DFT results

As3 Ga1 In2 (Imm2) / vdW-DF2 (remark: doubtful: it includes the strain energy of another functional's geometry) / formation energy from the elements -0.17 eV atom⁻¹
Ag1 In1 Te2 (P$\bar{4}$2$_{1}$m) / r²SCAN / formation energy from the elements -0.22 eV atom⁻¹ [experimental value: Ag1 In1 Te2 (I-42d): formation enthalpy = -123 kJ/mol]
NiPO3 (C2/m) / GGA-PBE (remark: doubtful: it includes the strain energy of another functional's geometry) / formation energy from the elements -1.35 eV atom⁻¹
fluorite-type silica / GGA-PBEsol / formation energy from the elements -1.76 eV atom⁻¹ [experimental value: SiO2 (low quartz (α-quartz), P3121): formation enthalpy = -910.9 kJ/mol (298 K)]
Al1 Co2 Rh1 (Immm) / GGA-PBEsol / formation energy from the elements -0.29 eV atom⁻¹
Hf3 O8 Sn1 (Fmm2) / SevenNet-0 (machine-learned potential) / formation energy from the elements -3.05 eV atom⁻¹
InAlO3 (Cm) / MACE-MPA-0+D3(BJ) (machine-learned potential) / formation energy from the elements -2.37 eV atom⁻¹
S1 Se3 Te2 Zn6 (P3m1) / PBEsol+D3(BJ) (remark: doubtful: it includes the strain energy of another functional's geometry) / formation energy from the elements -0.50 eV atom⁻¹
Cd1 Pb1 S1 Se1 (R3m) / GGA-PBE / formation energy from the elements -0.51 eV atom⁻¹
Cu1 In1 O1 (P4$_{3}$22) / LDA (remark: doubtful: it includes the strain energy of another functional's geometry) / formation energy from the elements -0.54 eV atom⁻¹
zincblende SiGe / r²SCAN / formation energy from the elements 0.02 eV atom⁻¹
rocksalt tin monosulfide / rev-vdW-DF2 / formation energy from the elements -0.56 eV atom⁻¹ [experimental value: SnS (Pnma): formation enthalpy = -100 kJ/mol (298 K)]
Cd1 Hg1 S1 Te1 (R3m) / GGA-PBE / formation energy from the elements -0.30 eV atom⁻¹
PbZrO$_{3}$ (lead zirconate) (Amm2) / GGA-PBE (remark: doubtful: it includes the strain energy of another functional's geometry) / formation energy from the elements -2.48 eV atom⁻¹
Hf1 Mo1 Se5 (I4mm) / GGA-PBEsol / formation energy from the elements -0.20 eV atom⁻¹
La2 S6 W1 (R$\bar{3}$) / optB88-vdW / formation energy from the elements -1.58 eV atom⁻¹
PbGe2SeTe2 (P3m1) / LDA / formation energy from the elements -0.22 eV atom⁻¹
CsCl-type VRu / LDA / formation energy from the elements -0.22 eV atom⁻¹
Co4GeSi3 (P21) / GGA-PBEsol / formation energy from the elements -0.53 eV atom⁻¹
Sc2AlGaSb4 (P3m1) / MACE-MPA-0 (machine-learned potential) / formation energy from the elements -0.25 eV atom⁻¹
In4 S1 Se1 Te2 (P3m1) / PBE+rVV10L (remark: doubtful: it includes the strain energy of another functional's geometry) / formation energy from the elements -0.37 eV atom⁻¹
Ge2BiSbSe5 (R3m) / rev-vdW-DF2 / formation energy from the elements -0.26 eV atom⁻¹
Ca1 Ge1 Hg1 Sb2 (P$\bar{6}$m2) / GGA-PBEsol / formation energy from the elements -0.18 eV atom⁻¹
Br6 Ca1 La1 Na1 (P312) / AM05 / formation energy from the elements -2.14 eV atom⁻¹
Mg1 O2 Zn1 (P3m1) / SCAN (remark: doubtful: it includes the strain energy of another functional's geometry) / formation energy from the elements -2.30 eV atom⁻¹
CaSnBi2 (P4/mmm) / r²SCAN / formation energy from the elements -0.37 eV atom⁻¹
bixbyite scandium oxide / r²SCAN / formation energy from the elements -3.87 eV atom⁻¹ [experimental value: formation enthalpy = -1909.9 kJ/mol, or -3.959 eV/atom (298 K)]
As2 Be1 Te1 Y2 (P$\bar{6}$m2) / GGA-PBEsol / formation energy from the elements -0.80 eV atom⁻¹
rutile germanium dioxide (P4$_{2}$/mnm) / GGA-PBE / formation energy from the elements -1.61 eV atom⁻¹ [experimental value: formation enthalpy = -580 kJ/mol (tetragonal, 298 K)]
Co4 Fe1 O7 Sr1 (Cmc2$_{1}$) / PBE+U / formation energy from the elements -1.64 eV atom⁻¹
Pb4 S1 Se3 (Pmm2) / rev-vdW-DF2 / formation energy from the elements -0.59 eV atom⁻¹
Mg1 S1 Se4 Zn4 (Imm2) / PET-MAD-S 1.6+D3(BJ) (machine-learned potential) / formation energy from the elements -1.02 eV atom⁻¹